Calculated properties

Compound; System; Functional; Remark; Result
Si,C-codoped wurtzite Al₀.₇₅Sc₀.₂₅N with 8.33% of the cation sites occupied by Si and 8.33% of the anion sites by C; zero pressure, one Al₃₂Sc₁₂Si₄C₄N₄₄ SQS, single-domain state; r2SCAN; the same calculation in r2SCAN+rVV10 missed its lab check; "piezoelectric strain coefficient d33 14.9 pm/V; piezoelectric strain coefficient d31 -5.3 pm/V; piezoelectric strain coefficient d15 -2.0 pm/V; d33,f of a substrate-clamped film along the c axis 9.51 pm/V"
wurtzite GaN with B on 16.7% of the cation sites; stress-free, one quasi-random Ga40B8N48 cell, single domain; HSE06; "the same calculation in r2SCAN+rVV10 missed its lab check; functionals disagree widely"; "piezoelectric strain coefficient d33 0.9 pm/V; d33,f of a substrate-clamped film along the c axis 0.41 pm/V"
wurtzite AlN with Sc on 4.17% of the cation sites; stress-free, one quasi-random Al46Sc2N48 cell, single domain; PBEsol; -; "piezoelectric strain coefficient d33 7.1 pm/V; piezoelectric strain coefficient d31 -2.9 pm/V; piezoelectric strain coefficient d15 -3.1 pm/V; d33,f of a substrate-clamped film along the c axis 5.11 pm/V"
polar orthorhombic (Pca21) HfO2 with C on 3.12% of the cation sites; stress-free, one quasi-random Hf31CO64 cell, single domain, axis 1 the long one and 3 along the polarization as counted from fluorite; HSE06; not checked against measurements; "piezoelectric strain coefficient d33 -0.9 pm/V; piezoelectric strain coefficient d31 -4.0 pm/V; piezoelectric strain coefficient d32 -1.6 pm/V; piezoelectric strain coefficient d15 -3.7 pm/V; piezoelectric strain coefficient d24 4.8 pm/V; d33,f of a substrate-clamped film along the c axis -2.47 pm/V"
Pca2₁ Hf₀.₅Zr₀.₅O₂ with 18.8% Yb on cation sites, compensated by vacancies on 4.69% of O sites; fully relaxed, one Hf₁₃Zr₁₃Yb₆O₆₁ special quasirandom structure (SQS), single-domain, x_1 along the long axis and x_3 along P, with P referenced to fluorite; HSE06; "not checked against measurements; the polar phase is strongly distorted"; "piezoelectric strain coefficient d33 -0.4 pm/V; piezoelectric strain coefficient d31 0.5 pm/V; piezoelectric strain coefficient d32 -1.5 pm/V; piezoelectric strain coefficient d15 2.9 pm/V; piezoelectric strain coefficient d24 9.6 pm/V; d33,f of a substrate-clamped film along the c axis -0.72 pm/V"
wurtzite Al₀.₇₅Sc₀.₂₅N doped with 8.33% B on the cation sites; zero pressure, one Al₃₂Sc₁₂B₄N₄₈ SQS, single-domain state; LDA; the same calculation in r2SCAN+rVV10 missed its lab check; "piezoelectric strain coefficient d33 18.9 pm/V; piezoelectric strain coefficient d31 -6.8 pm/V; piezoelectric strain coefficient d15 -2.8 pm/V; d33,f of a substrate-clamped film along the c axis 11.27 pm/V"
wurtzite AlN with Mg on 25% of the cation sites and Sn on 25% of the cation sites; stress-free, one quasi-random Al24Mg12Sn12N48 cell, single domain; LDA; the same calculation in r2SCAN+rVV10 missed its lab check; "piezoelectric strain coefficient d33 8.9 pm/V; piezoelectric strain coefficient d31 -3.8 pm/V; piezoelectric strain coefficient d15 -5.4 pm/V; d33,f of a substrate-clamped film along the c axis 6.16 pm/V"
wurtzite GaN with Zn on 8.33% of the cation sites and O on 8.33% of the anion sites; stress-free, one quasi-random Ga44Zn4N44O4 cell, single domain; r2SCAN; the same calculation in r2SCAN+rVV10 missed its lab check; "piezoelectric strain coefficient d33 2.7 pm/V; piezoelectric strain coefficient d31 -1.4 pm/V; piezoelectric strain coefficient d15 -3.2 pm/V; d33,f of a substrate-clamped film along the c axis 1.99 pm/V"
polar o-ZrO₂ co-doped on the cation sublattice with La (6.25%) and Nb (6.25%); fully relaxed, one Zr₂₈La₂Nb₂O₆₄ special quasirandom structure (SQS), single-domain, x_1 along the long axis and x_3 along P, with P referenced to fluorite; HSE06; not checked against measurements; "piezoelectric strain coefficient d33 -2.2 pm/V; piezoelectric strain coefficient d31 -7.7 pm/V; piezoelectric strain coefficient d32 -2.0 pm/V; piezoelectric strain coefficient d15 -5.6 pm/V; piezoelectric strain coefficient d24 8.6 pm/V; d33,f of a substrate-clamped film along the c axis -4.61 pm/V"
polar orthorhombic (Pca21) ZrO₂ with Ce on 12.5% of the cation sites; fully relaxed, one Zr₂₈Ce₄O₆₄ special quasirandom structure (SQS), single-domain, x_1 along the long axis and x_3 along P, with P referenced to fluorite; LDA; not checked against measurements; "piezoelectric strain coefficient d33 -4.3 pm/V; piezoelectric strain coefficient d31 0.6 pm/V; piezoelectric strain coefficient d32 -2.6 pm/V; piezoelectric strain coefficient d15 -0.7 pm/V; piezoelectric strain coefficient d24 10.1 pm/V; d33,f of a substrate-clamped film along the c axis -5.08 pm/V"
wurtzite GaN alloyed with Sc at 41.7% of cation sites, with Sc filling contiguous (0001) planes in turn; monodomain state, Ga₂₈Sc₂₀N₄₈ cell at its equilibrium lattice parameters; PBEsol; the same calculation in r2SCAN+rVV10 missed its lab check; "piezoelectric strain coefficient d33 7.2 pm/V; piezoelectric strain coefficient d31 -3.1 pm/V; piezoelectric strain coefficient d15 -5.7 pm/V; d33,f of a substrate-clamped film along the c axis 4.36 pm/V"
polar orthorhombic (Pca21) Hf0.5Zr0.5O2 with La on 12.5% of the cation sites, Si on 6.25% of the cation sites and compensating vacancies on 3.12% of the O sites; stress-free, one quasi-random Hf13Zr13La4Si2O62 cell, single domain, axis 1 the long one and 3 along the polarization as counted from fluorite; PBEsol; "not checked against measurements; functionals disagree widely"; "piezoelectric strain coefficient d33 2.7 pm/V; d33,f of a substrate-clamped film along the c axis 0.37 pm/V"
Ca-Si co-doped wurtzite AlN with 25% Ca and 25% Si on the cation sites; zero pressure, one Al₂₄Ca₁₂Si₁₂N₄₈ SQS, single-domain state; HSE06; "the same calculation in r2SCAN+rVV10 missed its lab check; functionals disagree widely"; "piezoelectric strain coefficient d33 6.0 pm/V; d33,f of a substrate-clamped film along the c axis 3.66 pm/V"
Pca2₁ ZrO₂ with 3.12% Mg on cation sites, compensated by vacancies on 1.56% of O sites; fully relaxed, one Zr₃₁MgO₆₃ special quasirandom structure (SQS), single-domain, x_1 along the long axis and x_3 along P, with P referenced to fluorite; r2SCAN; not checked against measurements; "piezoelectric strain coefficient d33 -1.5 pm/V; piezoelectric strain coefficient d31 -3.8 pm/V; piezoelectric strain coefficient d32 -3.2 pm/V; piezoelectric strain coefficient d15 -4.0 pm/V; piezoelectric strain coefficient d24 8.9 pm/V; d33,f of a substrate-clamped film along the c axis -3.51 pm/V"
wurtzite GaN with Zn on 16.7% of the cation sites and Hf on 16.7% of the cation sites; stress-free, one quasi-random Ga32Zn8Hf8N48 cell, single domain; PBEsol; the same calculation in r2SCAN+rVV10 missed its lab check; "piezoelectric strain coefficient d33 9.3 pm/V; piezoelectric strain coefficient d31 -3.7 pm/V; piezoelectric strain coefficient d15 -3.6 pm/V; d33,f of a substrate-clamped film along the c axis 6.09 pm/V"
Pca2₁ ZrO₂ with 18.8% Sb on cation sites, compensated by vacancies on 4.69% of O sites; fully relaxed, one Zr₂₆Sb₆O₆₁ special quasirandom structure (SQS), single-domain, x_1 along the long axis and x_3 along P, with P referenced to fluorite; PBEsol; "not checked against measurements; uncertain, as one strain is very soft"; "piezoelectric strain coefficient d33 -1.2 pm/V; piezoelectric strain coefficient d31 -4.3 pm/V; piezoelectric strain coefficient d32 -3.0 pm/V; piezoelectric strain coefficient d15 -7.4 pm/V; piezoelectric strain coefficient d24 7.0 pm/V"